DFT results

Task: estimate the RPBE//rev-vdW-DF2 result for the reaction Al(CH3CH(CH2)CH3)2(iPr-amd)* → Al(CH3CH(CH2)CH3)2* + iPr-amd* on Al/Cu-terminated θ-CuAl2(101) (iPr-amd: N,N'-diisopropylacetamidinate) (remark: the surface itself rearranges).
Answer: E_a,app (from the gas-phase reactant) 1.56 eV

Q: What does harmonic transition-state theory on r2SCAN+rVV10//rev-vdW-DF2 give for the reaction Ru(Me-amd)2(CO)2* → Ru(Me-amd)2(CO)* + CO* on Ru(10-15) precovered with 11.8 H per nm² (1.69 nm² cell, Me-amd: N,N'-dimethylacetamidinate) (remark: the same calculation in rev-vdW-DF2 missed its lab check on clean surfaces' barriers; any barrier to entering the layer is left out; DFT didn't follow the whole path; may be too fast, as any rise to the separated fragments isn't counted)?
A: The log10 of the reactive sticking coefficient at 300 °C, neglecting site blocking by the layer is 0.0.